Simulation summary

gas-phase ligand exchange between Pt(acac)2 and SiH2Cl2 yielding PtH(acac) and SiHCl2OC(CH3)(CHC(CH3)(O)), acac: acetylacetonate; ωB97X-D3(BJ); r(Pt–O) of the reacting bond in the first reactant: 1.99 Å; Mayer bond order of the reacting Pt-O bond in the first reactant: 1.21; Hirshfeld partial charge on the Pt atom of the first reactant: 0.34 e; separation between the Si and H atoms of the second reactant's reacting bond: 1.47 Å; MBO(Si–H) for the reacting bond in the second reactant: 0.94; charge on the silicon centre in the second reactant by Hirshfeld partitioning: 0.35 e